First-principles data

| compound | space group | system | method | remark | binding energy of one added Cu atom [eV] |
|---|---|---|---|---|---|
| monoclinic Mg₂As₂O₇·2H₂O | P2₁/c, No. 14 | copper interstitial defect (Cuᵢ) | DFT (r2SCAN) | may include the filling of a band, with the framework broken | -3.28 |